| Formula | Space group | Method | Result |
|---|---|---|---|
| Y4MgZnAl2 | R-3m | r²SCAN | interband ε2 (3 eV) 14; interband ε2 (5 eV) 4.4 |
| zinc-blende HgSe | - | r2SCAN+rVV10 | interband ε2 (3 eV) 6.9; interband ε2 (5 eV) 6.1 |
| Hf4Ru2In5 | P2/m | r²SCAN | interband ε2 (3 eV) 15; interband ε2 (5 eV) 12 |
| Ag7ZnAl4 | C2/m | r²SCAN | interband ε2 (3 eV) 13; interband ε2 (5 eV) 2.9 |
| Mo3Al2GeSi3 | C2 | r²SCAN | interband ε2 (3 eV) 19; interband ε2 (5 eV) 20 |
| CaNi3ZnAl | P2/m | r²SCAN | interband ε2 (0.5 eV) 79; interband ε2 (0.75 eV) 47; interband ε2 (1 eV) 32; interband ε2 (1.25 eV) 24; interband ε2 (1.5 eV) 20; interband ε2 (2 eV) 16 |
| HfMo4 | C2/m | r²SCAN | interband ε2 (3 eV) 22; interband ε2 (5 eV) 15 |
| BaSi | Cmcm | r²SCAN | interband ε2 (0.5 eV) 11; interband ε2 (0.75 eV) 11; interband ε2 (1 eV) 18; interband ε2 (1.25 eV) 11; interband ε2 (1.5 eV) 9.5; interband ε2 (2 eV) 12 |